Computed values

Task: estimate the GGA-PBEsol result for orthorhombic SnGeSi₂O₈ (Imm2) (+2.4% biaxial strain in (100), no Poisson relaxation).
Answer: calculated minimum vertical band gap 1.964 eV

Task: estimate the GGA-PBEsol result for a two-dimensional (2D) nanosheet of CuO.
Answer: calculated energy band gap 0.00 eV

Task: estimate the rVV10 result for AlBSb2 (P-6m2).
Answer: atomic volume 29.9 Å^3/atom

Q: What does GGA-PBEsol give for a two-dimensional (2D) nanosheet of W₂MoS₆?
A: The average in-plane Young's modulus of the sheet is 143.2 N/m.